We ran r2SCAN+rVV10 on Au<sub>3</sub>Pd [I4/mmm] and found that its B<sub>0</sub> is 173 GPa.

We ran DFT-r2SCAN on Co9Ge4B2 [I-42m] and found that its B<sub>0</sub> is 207 GPa.

We ran DFT-r2SCAN on IrMnO<sub>4</sub> [I4<sub>1</sub>md] and found that its B<sub>0</sub> is 270 GPa.

When V<sub>2</sub>TiO<sub>4</sub> [C2/m] is calculated with DFT-r2SCAN, the B<sub>0</sub> is 164 GPa.